Simulation summary

With DFT-r2SCAN, we obtain for tetragonal PbTiO3 (space group P4mm) (at 8 gigapascals) (remark: doubtful) an electron effective mass of 0.74 m_0.
With PBE+D3(BJ), we obtain for CdGeN2 (space group R3m) (fixed CdSiN2 cell) a calculated band gap Eg of 0.00 eV.
With DFT-PBEsol, we obtain for ordered ZnSe0.75S0.25 (space group P-43m) a volume per atom of 21.5 A^3/atom.
Calculations on MoZrS4 (space group Cmmm) (at 2 GPa) with DFT-PBEsol yield a volume per atom of 19.9 A^3/atom.